DFT results

Q: What does DFT-LDA give for rock-salt scandium arsenide (#225)?
A: The density of states within about 0.4 eV of the Fermi level is 0.148 states/eV per atom.

Q: What does PW91 give for sulfur substituting for carbon (S$_\text{C}$) in trigonal diniobium carbide (#164) (dopant: S, 11.1%)?
A: The density of states within about 0.4 eV of the Fermi level is 0.501 states/eV per atom.

Task: estimate the GGA-PBEsol result for palladium substituting for nickel (Pd$_\text{Ni}$) (site 1 of 3) in rhombohedral Pt-Ni compound PtNi$_{3}$ (#166) (dopant: Pd, 4.17%).
Answer: density of states within about 0.4 eV of the Fermi level 1.448 states/eV per atom, spin polarisation near the Fermi level -64.14 %, net spin moment of the cell 18.25 μB and largest spin moment on one atom 0.776 μB

Q: What does r²SCAN give for hafnium substituting for titanium (Hf$_\text{Ti}$) in tetragonal titanium tantalum carbide TiTaC$_{2}$ (#123) (1 in every 8 substituted)?
A: The density of states within about 0.4 eV of the Fermi level is 0.278 states/eV per atom.

Q: What does GGA-PBEsol give for Ta6AlSiC4 (P-6m2)?
A: The density of states within about 0.4 eV of the Fermi level is 0.320 states/eV per atom.

Task: estimate the r²SCAN result for palladium substituting for platinum (Pd$_\text{Pt}$) in tetragonal Ta-Fe-Pt-Ni compound TaFePtNi (#99) (dopant: Pd, 25%).
Answer: density of states within about 0.4 eV of the Fermi level 0.849 states/eV per atom, spin polarisation near the Fermi level -41.38 %, net spin moment of the cell 15.83 μB and largest spin moment on one atom 3.220 μB

Q: What does PBE+D3(BJ) give for N substituting for S (site 4 of 4) in NbMo3S8 (Imm2) (6.25% N) (remark: doubtful: the average over energy may be far from the value at the Fermi level itself, and can even change the other way)?
A: The density of states within about 0.4 eV of the Fermi level is 0.246 states/eV per atom.

Task: estimate the GGA-PBE result for iron substituting for aluminum (Fe$_\text{Al}$) in Ta$_{3}$AlC$_{2}$ MAX phase (dopant: Fe, 16.7%).
Answer: density of states within about 0.4 eV of the Fermi level 0.312 states/eV per atom, spin polarisation near the Fermi level -9.47 %, net spin moment of the cell 3.57 μB and largest spin moment on one atom 2.879 μB

Task: estimate the GGA-PBEsol result for CaCu5-type LaNi5 (P6/mmm).
Answer: density of states within about 0.4 eV of the Fermi level 1.082 states/eV per atom, spin polarisation near the Fermi level -28.69 % and largest spin moment on one atom 0.347 μB

Task: estimate the GGA-PBEsol result for a neutral interstitial helium atom (He$_\text{i}$) in trigonal rhodium silicide Rh$_{3}$Si$_{2}$ (#164) (30-atom supercell at -1% (0001) epitaxial strain).
Answer: density of states within about 0.4 eV of the Fermi level 0.223 states/eV per atom

Task: estimate the DFT-LDA result for TiS2 (P-3m1).
Answer: density of states within about 0.4 eV of the Fermi level 0.232 states/eV per atom

Q: What does r²SCAN give for monoclinic W$_{2}$MoGe$_{2}$Si$_{4}$ (#8)?
A: The density of states within about 0.4 eV of the Fermi level is 0.132 states/eV per atom.

Task: estimate the GFN1-xTB (tight binding) result for monoclinic Si$_{3}$CGe$_{2}$ (#8).
Answer: density of states within about 0.4 eV of the Fermi level 0.115 states/eV per atom

Task: estimate the vdW-DF-cx result for tetragonal Li-Sn compound Li$_{2}$Sn$_{5}$ (#127).
Answer: density of states within about 0.4 eV of the Fermi level 0.343 states/eV per atom

Task: estimate the GGA-PBEsol result for palladium substituting for copper (Pd$_\text{Cu}$) in tetragonal lanthanum copper silicide LaCu$_{2}$Si$_{2}$ (#139) (dopant: Pd, 25%) (remark: doubtful: the k-mesh, or the interpolation on it, may be too coarse).
Answer: density of states within about 0.4 eV of the Fermi level 0.349 states/eV per atom

Q: What does GGA-PBEsol give for trigonal tantalum molybdenum nitride TaMoN$_{2}$ (#164)?
A: The density of states within about 0.4 eV of the Fermi level is 0.359 states/eV per atom.

Task: estimate the GGA-PBEsol result for cubic Ag-Au-Zn compound Ag$_{3}$Au$_{5}$Zn$_{8}$ (#221) (remark: doubtful).
Answer: density of states within about 0.4 eV of the Fermi level 0.233 states/eV per atom

Q: What does GGA-PBEsol give for a neutral vacant gallium site (Va$_\text{Ga}$) (site 6 of 6) in trigonal Ga$_{6}$N$_{5}$As (#156) (36-atom supercell)?
A: The density of states within about 0.4 eV of the Fermi level is 0.071 states/eV per atom.

Task: estimate the r²SCAN result for Mg4AgAu3 (Im-3m).
Answer: density of states within about 0.4 eV of the Fermi level 0.274 states/eV per atom and energy of mixing from MgAu and MgAg in the Pm-3m structure -5.772 meV/atom

Task: estimate the GGA-PBE result for Se substituting for Bi in InBAsBi (R3m) (25% Se) (remark: doubtful).
Answer: density of states within about 0.4 eV of the Fermi level 0.205 states/eV per atom

Q: What does DFT-LDA give for a freestanding sheet of tantalum molybdenum sulfide TaMo$_{3}$S$_{8}$ (remark: doubtful)?
A: The density of states within about 0.4 eV of the Fermi level is 0.296 states/eV per atom.

Task: estimate the r²SCAN result for Fe substituting for Ni in VNiSi (F-43m) (25% Fe) (remark: doubtful).
Answer: density of states within about 0.4 eV of the Fermi level 0.558 states/eV per atom, spin polarisation near the Fermi level 79.61 %, net spin moment of the cell 1.961 μB and largest spin moment on one atom 0.647 μB

Task: estimate the r²SCAN result for a neutral vacant titanium site (Va$_\text{Ti}$) in Ti$_{2}$CGe MAX phase (#194) (32-atom supercell).
Answer: density of states within about 0.4 eV of the Fermi level 0.350 states/eV per atom

Q: What does GGA-PBEsol give for tetragonal calcium hafnium nickel carbide CaHfNi$_{2}$C$_{2}$ (#115)?
A: The density of states within about 0.4 eV of the Fermi level is 0.460 states/eV per atom.